First-principles data

Q: What does N12-SX give for a (001) film of In2HfO5 (about 11 Å thick (on the ordered crystal's own axes))?
A: The theoretical band gap E_g is 3.7 eV.

Q: What does HSE12s give for monoclinic Pd7Sc3 (100) (C2/m) (21.1 Å thick film) (remark: doubtful: it includes the strain energy of another functional's geometry)?
A: The surface formation energy is 1.5 J/m^2.

Task: estimate the evGW0@r2SCAN result for nordenskiöldine (CaB2SnO6).
Answer: theoretical largest E_g near the Fermi energy 7.070 eV and theoretical energy gap between occupied and unoccupied states 7.070 eV

Q: What does HSE06 give for tetragonal Ti6CN2 (001) (P42/mnm) (18.2 Å thick film)?
A: The theoretical band gap E_g is 0.0 eV.